## AgAuPd2 in #74
DFT-r2SCAN results
electrons per atom (filled shells, Pd 4d): 9.4
band centre from the Fermi level (filled shells, Pd 4d): -2.06 eV
electrons per atom (filled shells, Ag 4d): 9.9
band centre from the Fermi level (filled shells, Ag 4d): -4.27 eV
electrons per atom (filled shells, Au 5d): 9.7
band centre from the Fermi level (filled shells, Au 5d): -4.00 eV

## TlCrSnS4 in Pm
r2SCAN+rVV10 results
energy of formation: -0.73 eV per atom

## Br6CeKLi in #163
r2SCAN+rVV10 results
distance to the next valence band: 0.00 eV

## Au2Pd5Pt2 in #2
DFT-r2SCAN results
electrons per atom (filled shells, Pd 4d): 9.3
band centre from the Fermi level (filled shells, Pd 4d): -2.44 eV
electrons per atom (filled shells, Pt 5d): 9.0
band centre from the Fermi level (filled shells, Pt 5d): -2.77 eV
electrons per atom (filled shells, Au 5d): 9.7
band centre from the Fermi level (filled shells, Au 5d): -4.13 eV

## IrSiZn2 in #194
DFT-r2SCAN results
remark: metallic, and in good metals electrons carry most of the heat
bulk over shear modulus: 2.36
longitudinal sound speed: 5.12 km/s
transverse sound speed: 2.67 km/s
mean sound speed: 2.98 km/s
Debye temperature: 363 K
minimum lattice thermal conductivity: 0.97 W/(m K)

## Li2O4SnSr in #121
DFT-r2SCAN results
electrons per atom (filled shells, Sn 5s): 0.7
band centre from the valence band top (filled shells, Sn 5s): -5.06 eV
electrons per atom (filled shells, Sn 5p): 1.0
band centre from the valence band top (filled shells, Sn 5p): -2.53 eV
electrons per atom (filled shells, O 2p): 5.2
band centre from the valence band top (filled shells, O 2p): -1.19 eV

## NiAs-type TeZr
DFT-r2SCAN results
resistivity times mean free path along worst axis: 32.2 ×10⁻¹⁶ Ω m²

## CsRbSnF4 in I4mm
r2SCAN+rVV10 results
electron mass (in the ab plane): 0.64 m_e
electron mass (along c): 0.54 m_e